Compound & Symmetry & Case & Method & Remark & Result \\
\hline
Ca4Pd3PtZn2 & C2 & - & SG4 & - & N(E) within ~0.2 eV of E$_F$ 0.403 states/eV per atom \\
Sc2MnCuGa4 & Amm2 & - & DFT-r2SCAN & - & N(E) within ~0.2 eV of E$_F$ 0.482 states/eV per atom; spin polarization near E$_F$ -47.26 %; largest single-site spin moment (m$_{max}$) 3.196 Bohr magnetons \\
Zr$_3$Se$_2$ & I4/mmm & at 3 GPa & MS-PBEl & - & N(E) within ~0.2 eV of E$_F$ 0.390 states/eV per atom \\
AgMg$_3$Nb$_6$ & Amm2 & on the lattice of Nb6AgHg3 & r²SCAN-L & - & N(E) within ~0.2 eV of E$_F$ 0.750 states/eV per atom \\
NiCoSi$_2$ & Pmc2$_1$ & +1% biaxial strain in the (001) plane & r²SCAN+rVV10 & - & N(E) within ~0.2 eV of E$_F$ 0.312 states/eV per atom \\
MoTi$_3$B$_4$ & R-3m & on the lattice of Ti3CrB4 & vdW-DF3-opt2 & - & N(E) within ~0.2 eV of E$_F$ 0.379 states/eV per atom \\
SnAuSb & F-43m & - & MS2 & doubtful & N(E) within ~0.2 eV of E$_F$ 0.332 states/eV per atom \\
CuNiCo & I4mm & - & DFT (LDA) & - & N(E) within ~0.2 eV of E$_F$ 0.957 states/eV per atom; average band velocity magnitude at E$_F$ 3.031 10⁵ m/s; spin polarization near E$_F$ -63.50 %; largest single-site spin moment (m$_{max}$) 1.607 Bohr magnetons \\
Pb$_2$Ir$_2$Mg & Pmmn & - & rev-vdW-DF2 & - & N(E) within ~0.2 eV of E$_F$ 0.446 states/eV per atom \\
trigonal barium disilicide & P-3m1 & +1.6% uniaxial strain along [11-20] & AM05 & - & N(E) within ~0.2 eV of E$_F$ 0.340 states/eV per atom; average band velocity magnitude at E$_F$ 5.690 10⁵ m/s \\
CuNpPO & P4/nmm & +2.4% uniaxial strain along [001], other dimensions held & DFT-HSE06 & - & N(E) within ~0.2 eV of E$_F$ 0.147 states/eV per atom; spin polarization near E$_F$ 85.90 %; largest single-site spin moment (m$_{max}$) 2.685 Bohr magnetons \\
Ti$_2$YB$_2$ & I4/mmm & on the lattice of LaTi2B2 & revTPSS & - & N(E) within ~0.2 eV of E$_F$ 0.874 states/eV per atom \\
A15 Mo$_3$Ge & Pm-3n & - & DFT-HSE06 & doubtful & N(E) within ~0.2 eV of E$_F$ 0.438 states/eV per atom \\
InCd$_3$ & Pm-3m & +2.4% biaxial strain in the (001) plane, other dimensions held & DFT-r2SCAN & - & N(E) within ~0.2 eV of E$_F$ 0.347 states/eV per atom; average band velocity magnitude at E$_F$ 14.22 10⁵ m/s; energy relative to the unstrained structure 6.859 meV atom⁻¹; average in-plane stress (tensile positive) 2.430 GPa \\
Si4NbC3N2 & R-3m & - & DFT-PBEsol & - & N(E) within ~0.2 eV of E$_F$ 0.251 states/eV per atom \\
SnAg$_4$ & R-3m & - & DFT-r2SCAN & - & N(E) within ~0.2 eV of E$_F$ 0.260 states/eV per atom \\